First-principles data

| Crystal | Symmetry | Method | Formation energy per atom [eV/atom] |
|---|---|---|---|
| CaNaP | F-43m | r²SCAN+rVV10 | -0.99 |
| N2PtTh2 | P-3m1 | r2SCAN | -1.65 |
| ordered In0.5Al0.5SbO4 | C2/c | PBE0 | -1.83 |
| Br6CdCs2 | P21/c | r²SCAN+rVV10 | -1.28 |